{"formula": "stibnite Sb2S3", "sg": "Pnma", "case": "carbon at the sulfur position (CS) (2-fold site), 1 out of 24", "xc": "r2SCAN+rVV10", "substitution energy [eV]": 5.06}
{"formula": "KSn2I5", "sg": "Fmmm", "case": "indium at the tin position (InSn), 1 out of 8", "xc": "PET-MAD-S 1.6 (machine-learned potential)", "substitution energy [eV]": 0.17}
{"formula": "VNi", "sg": "Pnma", "case": "gold at the nickel position (Au_Ni) (11-fold site), 1 out of 16", "xc": "DFT-HSE06", "substitution energy [eV]": 0.91}
{"formula": "GaAlN2", "sg": "R3m", "case": "carbon at the nitrogen position (CN) (next to 1 Al and 3 Ga), 1 out of 16", "xc": "SevenNet-0 (machine-learned potential)", "substitution energy [eV]": 3.28}
{"formula": "Cs3Li2Br5", "sg": "Cm", "case": "S substituting for Br (3-fold site), 1 in 15", "xc": "DFT-HSE06", "substitution energy [eV]": 2.70}
{"formula": "Ti2AlC MAX phase", "sg": "P6_3/mmc", "case": "tungsten at the titanium position (WTi), 1 out of 16", "xc": "revTPSS", "remark": "doubtful: it includes the strain energy of another functional's geometry", "substitution energy [eV]": 0.69}
{"formula": "MgRh3In2", "sg": "P-3m1", "case": "lead at the indium position (PbIn), 1 out of 12", "xc": "PET-OMat-S (machine-learned potential)", "substitution energy [eV]": 0.95}
{"formula": "Zr2BiAs", "sg": "P6_3/mmc", "case": "antimony at the bismuth position (SbBi), 1 out of 8", "xc": "SevenNet-l3i5 (machine-learned potential)", "substitution energy [eV]": -0.44}
{"formula": "AgCu2O4", "sg": "C2/c", "case": "nitrogen at the oxygen position (NO), 1 out of 16", "xc": "SevenNet-0 (machine-learned potential)", "substitution energy [eV]": 3.31}
{"formula": "Cd3SbBr3", "sg": "Pm", "case": "Li substituting for Cd (site 1 of 3), 1 in 12", "xc": "DFT-r2SCAN", "remark": "doubtful", "substitution energy [eV]": -1.02}
{"formula": "Rb2TeCl2Br4", "sg": "I4/m", "case": "aluminum at the tellurium position (AlTe), 1 out of 4", "xc": "DFT (LDA)", "remark": "doubtful: it includes the strain energy of another functional's geometry", "substitution energy [eV]": -2.83}
{"formula": "TiSi2C3", "sg": "P3m1", "case": "hafnium at the titanium position (HfTi), 1 out of 9", "xc": "DFT-r2SCAN", "substitution energy [eV]": 0.45}
{"formula": "InGa4Al3P8", "sg": "Pm", "case": "Ge substituting for Ga (site 3 of 3), 1 in 8", "xc": "DFT-r2SCAN", "substitution energy [eV]": 1.84}
{"formula": "GeSi7", "sg": "R3m", "case": "aluminum at the silicon position (AlSi) (site 12 of 14), 1 out of 42", "xc": "DFT-r2SCAN", "remark": "doubtful", "substitution energy [eV]": 0.79}
{"formula": "Ti2Pt3Cu3", "sg": "R32", "case": "zinc at the platinum position (ZnPt), 1 out of 12", "xc": "PET-OMAD-S (machine-learned potential)", "substitution energy [eV]": 0.94}
{"formula": "BaSr4Ca4", "sg": "I4/mmm", "case": "potassium at the strontium position (KSr), 1 out of 12", "xc": "r2SCAN+SOC", "remark": "doubtful: it includes the strain energy of another functional's geometry", "substitution energy [eV]": 0.49}